Simulation summary

[a mean-field microkinetic model on RPBE//rev-vdW-DF2 (worse than guessing on published processes)] CoSi₂ thermal ALD with alternating Co₂(CO)₈ and SiH₂Cl₂ pulses, Co₂(CO)₈ first, on Si-terminated CoSi₂(111), doses: 10 Pa for 2 s then 100 Pa for 10 s, with 5 s purges (remark: this model missed its lab check; growth from the precursor alone may be false; the model has no sink for the precursor's carbon, so any that stays limits growth; some by-products' volatility is assumed; self-limited growth, off the film's composition; not yet steady): net Co growth per cycle (300 °C) = 0.29 atoms/nm², net Si growth per cycle (300 °C) = 0.011 atoms/nm²